{"formula": "hydroxylated MgO(111) (13.1 bridging OH/nm²)", "case": "N atom (bonded to 2 C and Hf) of intact adsorbed Hf(NMe2)4, surface coverage 1.09 nm⁻²", "xc": "HSE06 ΔSCF on r2SCAN+rVV10 geometries", "remark": "its lab check passed, but had no case like this", "N 1s binding energy (referenced to the vacuum level of the adsorbate-free surface, calibrated to one measured line) [eV]": 400.43}
{"formula": "polar orthorhombic (Pca21) Hf0.5Zr0.5O2 with Ba on 6.25% of the cation sites and Nb on 12.5% of the cation sites", "case": "stress-free, one quasi-random Hf13Zr13Nb4Ba2O64 cell, uniform polarization reversal with oxygen crossing the cation planes, through Pbcm", "xc": "HSE06 on r2SCAN+rVV10 geometries", "computed band gap Eg (at the transition state) [eV]": 4.4}